{"compound": "Y₃Se₄ (yttrium selenide)", "space_group": "C2/m", "method": "r²SCAN+rVV10, from the optical spectrum", "Drude plasma frequency [eV]": 3.06}